Rb2TlAgCl6 (P21/c, no. 14) by r2SCAN+rVV10 => electric field gradient (EFG) Vzz at rubidium nuclei 1.82 ×10²¹ V/m², quadrupole asymmetry parameter for rubidium 0.34, size of the Rb NMR quadrupolar coupling CQ 5.87 MHz, highest zero-field quadrupole resonance frequency of the Rb nuclei 2.99 MHz, electric field gradient (EFG) Vzz at thallium nuclei 1.53 ×10²¹ V/m², quadrupole asymmetry parameter for thallium 0.63
KTl2GaF6 (Fm-3m, no. 225) by DFT (r2SCAN) => electric field gradient (EFG) Vzz at potassium nuclei 0.00 ×10²¹ V/m², electric field gradient (EFG) Vzz at thallium nuclei 0.00 ×10²¹ V/m², electric field gradient (EFG) Vzz at gallium nuclei 0.00 ×10²¹ V/m², electric field gradient (EFG) Vzz at fluorine nuclei 6.85 ×10²¹ V/m², quadrupole asymmetry parameter for fluorine 0.00
Mn2Pd9Ga (P4/mmm, no. 123) by DFT (r2SCAN) => electric field gradient (EFG) Vzz at manganese nuclei 0.03 ×10²¹ V/m², electric field gradient (EFG) Vzz at gallium nuclei -0.58 ×10²¹ V/m², quadrupole asymmetry parameter for gallium 0.00, size of the Ga NMR quadrupolar coupling CQ 2.41 MHz, highest zero-field quadrupole resonance frequency of the Ga nuclei 1.21 MHz
KNaCeF6 (P-3) by DFT (r2SCAN) => electric field gradient (EFG) Vzz at potassium nuclei -0.75 ×10²¹ V/m², quadrupole asymmetry parameter for potassium 0.00, size of the K NMR quadrupolar coupling CQ 1.09 MHz, highest zero-field quadrupole resonance frequency of the K nuclei 0.544 MHz, electric field gradient (EFG) Vzz at sodium nuclei 1.66 ×10²¹ V/m², quadrupole asymmetry parameter for sodium 0.00
Nb2VW2Mo4 (C2/m) by DFT (r2SCAN) => electric field gradient (EFG) Vzz at niobium nuclei 2.56 ×10²¹ V/m², quadrupole asymmetry parameter for niobium 0.52, size of the Nb NMR quadrupolar coupling CQ 19.8 MHz, highest zero-field quadrupole resonance frequency of the Nb nuclei 3.22 MHz, electric field gradient (EFG) Vzz at vanadium nuclei 0.54 ×10²¹ V/m², quadrupole asymmetry parameter for vanadium 0.84
LaNiRhSnSb (P4/nmm, no. 129) by DFT (r2SCAN) => electric field gradient (EFG) Vzz at lanthanum nuclei -1.18 ×10²¹ V/m², quadrupole asymmetry parameter for lanthanum 0.00, size of the La NMR quadrupolar coupling CQ 5.86 MHz, highest zero-field quadrupole resonance frequency of the La nuclei 1.26 MHz, electric field gradient (EFG) Vzz at nickel nuclei -0.96 ×10²¹ V/m², quadrupole asymmetry parameter for nickel 0.00
W3CrP8 (Cm, no. 8) by DFT (r2SCAN) => electric field gradient (EFG) Vzz at chromium nuclei -1.70 ×10²¹ V/m², quadrupole asymmetry parameter for chromium 0.85, size of the Cr NMR quadrupolar coupling CQ 6.17 MHz, highest zero-field quadrupole resonance frequency of the Cr nuclei 3.44 MHz
C6H16MgO8 (P21/c, no. 14) by r2SCAN+rVV10 => electric field gradient (EFG) Vzz at magnesium nuclei -0.48 ×10²¹ V/m², quadrupole asymmetry parameter for magnesium 0.75, size of the Mg NMR quadrupolar coupling CQ 2.30 MHz, highest zero-field quadrupole resonance frequency of the Mg nuclei 0.633 MHz
Ti2RhSi2 (P4/mbm, no. 127) by DFT (r2SCAN) => electric field gradient (EFG) Vzz at silicon nuclei 2.23 ×10²¹ V/m², quadrupole asymmetry parameter for silicon 0.09
BaMg(CO3)2 (R-3c) by DFT (r2SCAN) => electric field gradient (EFG) Vzz at barium nuclei 2.75 ×10²¹ V/m², quadrupole asymmetry parameter for barium 0.00, size of the Ba NMR quadrupolar coupling CQ 15.7 MHz, highest zero-field quadrupole resonance frequency of the Ba nuclei 7.83 MHz, electric field gradient (EFG) Vzz at magnesium nuclei 0.163 ×10²¹ V/m², quadrupole asymmetry parameter for magnesium 0.00
CoPd3As2 (Ibam) by DFT (r2SCAN) => electric field gradient (EFG) Vzz at cobalt nuclei 0.76 ×10²¹ V/m², quadrupole asymmetry parameter for cobalt 0.06, size of the Co NMR quadrupolar coupling CQ 7.75 MHz, highest zero-field quadrupole resonance frequency of the Co nuclei 1.66 MHz, electric field gradient (EFG) Vzz at arsenic nuclei -11.0 ×10²¹ V/m², quadrupole asymmetry parameter for arsenic 0.45
Mg2ZnNiO4 (P2/m, no. 10) by r2SCAN+U => electric field gradient (EFG) Vzz at zinc nuclei -0.21 ×10²¹ V/m², quadrupole asymmetry parameter for zinc 0.45, size of the Zn NMR quadrupolar coupling CQ 0.606 MHz, highest zero-field quadrupole resonance frequency of the Zn nuclei 0.175 MHz, electric field gradient (EFG) Vzz at nickel nuclei 0.072 ×10²¹ V/m², quadrupole asymmetry parameter for nickel 0.57
Cu2ZnGeTe4 (I-4) by r2SCAN+rVV10 => electric field gradient (EFG) Vzz at zinc nuclei -0.15 ×10²¹ V/m², quadrupole asymmetry parameter for zinc 0.00, size of the Zn NMR quadrupolar coupling CQ 0.428 MHz, highest zero-field quadrupole resonance frequency of the Zn nuclei 0.128 MHz, electric field gradient (EFG) Vzz at germanium nuclei -0.01 ×10²¹ V/m², electric field gradient (EFG) Vzz at tellurium nuclei 43.7 ×10²¹ V/m²
VFePt (Cmcm, no. 63) by DFT (r2SCAN) => electric field gradient (EFG) Vzz at vanadium nuclei 1.96 ×10²¹ V/m², quadrupole asymmetry parameter for vanadium 0.98, size of the V NMR quadrupolar coupling CQ 2.46 MHz, highest zero-field quadrupole resonance frequency of the V nuclei 0.472 MHz, electric field gradient (EFG) Vzz at iron nuclei 0.91 ×10²¹ V/m², quadrupole asymmetry parameter for iron 0.58
Hf3Ti3CoTe2 (P-62m, no. 189) by DFT (r2SCAN) => electric field gradient (EFG) Vzz at hafnium nuclei -18.5 ×10²¹ V/m², quadrupole asymmetry parameter for hafnium 0.84, size of the Hf NMR quadrupolar coupling CQ 1504 MHz, highest zero-field quadrupole resonance frequency of the Hf nuclei 298 MHz, electric field gradient (EFG) Vzz at titanium nuclei -2.39 ×10²¹ V/m², quadrupole asymmetry parameter for titanium 0.58
Ba2MgPd2Al (Ibam, no. 72) by r2SCAN+rVV10 => electric field gradient (EFG) Vzz at aluminum nuclei -0.74 ×10²¹ V/m², quadrupole asymmetry parameter for aluminum 0.15, size of the Al NMR quadrupolar coupling CQ 2.64 MHz, highest zero-field quadrupole resonance frequency of the Al nuclei 0.787 MHz
RbGaH2 (Pnma) by DFT (r2SCAN) => electric field gradient (EFG) Vzz at rubidium nuclei 2.91 ×10²¹ V/m², quadrupole asymmetry parameter for rubidium 0.18, size of the Rb NMR quadrupolar coupling CQ 9.41 MHz, highest zero-field quadrupole resonance frequency of the Rb nuclei 4.73 MHz, electric field gradient (EFG) Vzz at gallium nuclei 5.59 ×10²¹ V/m², quadrupole asymmetry parameter for gallium 0.55
Hg2AsF6 (C2/m, no. 12) by r2SCAN+rVV10 => electric field gradient (EFG) Vzz at arsenic nuclei 0.51 ×10²¹ V/m², quadrupole asymmetry parameter for arsenic 0.80, size of the As NMR quadrupolar coupling CQ 3.86 MHz, highest zero-field quadrupole resonance frequency of the As nuclei 2.13 MHz
TiNb2Rh9 (P4/mmm) by DFT (r2SCAN) => electric field gradient (EFG) Vzz at titanium nuclei 0.17 ×10²¹ V/m², quadrupole asymmetry parameter for titanium 0.00, size of the Ti NMR quadrupolar coupling CQ 1.01 MHz, highest zero-field quadrupole resonance frequency of the Ti nuclei 0.216 MHz, electric field gradient (EFG) Vzz at niobium nuclei -0.13 ×10²¹ V/m², quadrupole asymmetry parameter for niobium 0.00
SrLaON (Pmma, no. 51) by DFT (r2SCAN) => electric field gradient (EFG) Vzz at strontium nuclei -2.72 ×10²¹ V/m², quadrupole asymmetry parameter for strontium 0.09, size of the Sr NMR quadrupolar coupling CQ 20.1 MHz, highest zero-field quadrupole resonance frequency of the Sr nuclei 3.34 MHz, electric field gradient (EFG) Vzz at lanthanum nuclei 11.6 ×10²¹ V/m², quadrupole asymmetry parameter for lanthanum 0.61
WI2Cl2 (Cmmm, no. 65) by r2SCAN+U+rVV10 => electric field gradient (EFG) Vzz at tungsten nuclei 32.5 ×10²¹ V/m², quadrupole asymmetry parameter for tungsten 0.47, electric field gradient (EFG) Vzz at iodine nuclei -50.1 ×10²¹ V/m², quadrupole asymmetry parameter for iodine 0.28, size of the I NMR quadrupolar coupling CQ 834 MHz, highest zero-field quadrupole resonance frequency of the I nuclei 246 MHz
Zn3Ga8 (Pm-3m, no. 221) by DFT (r2SCAN) => electric field gradient (EFG) Vzz at zinc nuclei 0.77 ×10²¹ V/m², quadrupole asymmetry parameter for zinc 0.01, size of the Zn NMR quadrupolar coupling CQ 2.28 MHz, highest zero-field quadrupole resonance frequency of the Zn nuclei 0.683 MHz, electric field gradient (EFG) Vzz at gallium nuclei 2.31 ×10²¹ V/m², quadrupole asymmetry parameter for gallium 0.00
La6Ni3Zn (P21/m, no. 11) by DFT (r2SCAN) => electric field gradient (EFG) Vzz at zinc nuclei 2.23 ×10²¹ V/m², quadrupole asymmetry parameter for zinc 0.86, size of the Zn NMR quadrupolar coupling CQ 6.57 MHz, highest zero-field quadrupole resonance frequency of the Zn nuclei 1.78 MHz
SrMnCl4 (I41/amd, no. 141) by r2SCAN+U+rVV10 => electric field gradient (EFG) Vzz at strontium nuclei 2.09 ×10²¹ V/m², quadrupole asymmetry parameter for strontium 0.00, size of the Sr NMR quadrupolar coupling CQ 15.4 MHz, highest zero-field quadrupole resonance frequency of the Sr nuclei 2.57 MHz, electric field gradient (EFG) Vzz at manganese nuclei -3.17 ×10²¹ V/m², quadrupole asymmetry parameter for manganese 0.00
CsZnPuSe3 (Cmcm, no. 63) by r2SCAN+rVV10 => electric field gradient (EFG) Vzz at cesium nuclei 4.44 ×10²¹ V/m², quadrupole asymmetry parameter for cesium 0.65, size of the Cs NMR quadrupolar coupling CQ 0.369 MHz, highest zero-field quadrupole resonance frequency of the Cs nuclei 0.075 MHz, electric field gradient (EFG) Vzz at zinc nuclei -4.08 ×10²¹ V/m², quadrupole asymmetry parameter for zinc 0.16
Rb4AuOBr (I4mm, no. 107) by r2SCAN+rVV10 => electric field gradient (EFG) Vzz at oxygen nuclei 1.62 ×10²¹ V/m², quadrupole asymmetry parameter for oxygen 0.00, size of the O NMR quadrupolar coupling CQ 1.00 MHz, highest zero-field quadrupole resonance frequency of the O nuclei 0.301 MHz, electric field gradient (EFG) Vzz at bromine nuclei -2.67 ×10²¹ V/m², quadrupole asymmetry parameter for bromine 0.00
C10H12Co2N2O10 (P21/c, no. 14) by r2SCAN+rVV10 => electric field gradient (EFG) Vzz at nitrogen nuclei -7.92 ×10²¹ V/m², quadrupole asymmetry parameter for nitrogen 0.46, size of the N NMR quadrupolar coupling CQ 3.91 MHz, highest zero-field quadrupole resonance frequency of the N nuclei 3.38 MHz, electric field gradient (EFG) Vzz at cobalt nuclei 11.0 ×10²¹ V/m², quadrupole asymmetry parameter for cobalt 0.65
La2IrPd3Ga4 (P-4m2) by DFT (r2SCAN) => electric field gradient (EFG) Vzz at lanthanum nuclei -1.94 ×10²¹ V/m², quadrupole asymmetry parameter for lanthanum 0.90, size of the La NMR quadrupolar coupling CQ 9.68 MHz, highest zero-field quadrupole resonance frequency of the La nuclei 1.89 MHz
YSc4 (I4/mmm, no. 139) by DFT (r2SCAN) => electric field gradient (EFG) Vzz at yttrium nuclei -2.33 ×10²¹ V/m², quadrupole asymmetry parameter for yttrium 0.00
LaPd5Ag2 (I4/mmm, no. 139) by DFT (r2SCAN) => electric field gradient (EFG) Vzz at lanthanum nuclei 1.23 ×10²¹ V/m², quadrupole asymmetry parameter for lanthanum 0.00, size of the La NMR quadrupolar coupling CQ 6.15 MHz, highest zero-field quadrupole resonance frequency of the La nuclei 1.32 MHz, electric field gradient (EFG) Vzz at silver nuclei -1.22 ×10²¹ V/m², quadrupole asymmetry parameter for silver 0.00
Fe3GeC (Cmcm, no. 63) by DFT (r2SCAN) => electric field gradient (EFG) Vzz at germanium nuclei 8.38 ×10²¹ V/m², quadrupole asymmetry parameter for germanium 0.77, size of the Ge NMR quadrupolar coupling CQ 39.7 MHz, highest zero-field quadrupole resonance frequency of the Ge nuclei 6.29 MHz, electric field gradient (EFG) Vzz at carbon nuclei -0.72 ×10²¹ V/m², quadrupole asymmetry parameter for carbon 0.45
ZrGe (Pnma) by DFT (r2SCAN) => electric field gradient (EFG) Vzz at zirconium nuclei -1.65 ×10²¹ V/m², quadrupole asymmetry parameter for zirconium 0.62, size of the Zr NMR quadrupolar coupling CQ 7.01 MHz, highest zero-field quadrupole resonance frequency of the Zr nuclei 1.97 MHz, electric field gradient (EFG) Vzz at germanium nuclei -6.86 ×10²¹ V/m², quadrupole asymmetry parameter for germanium 0.60